| Crystal | Space group | Case | Functional | Remark | Surface energy [J/m2] |
|---|---|---|---|---|---|
| Al5P2AsSb2 | R3m | (11-20) surface, 6.1 Å film | GAM | doubtful: it includes the strain energy of another functional's geometry | 0.5 |
| ZrInSb2 | Amm2 | (010) surface, 7.9 Å film | SCAN+rVV10 | doubtful: it includes the strain energy of another functional's geometry | 1.0 |
| HfTeH2(11-20) surface | R3m, rhombohedral | 7.1 Å film | MS0 | - | 0.6 |
| Sc3Zr2N4(10-11) surface | R-3m, rhombohedral | 11.0 Å film | r²SCAN+SOC | doubtful: it includes the strain energy of another functional's geometry | 2.7 |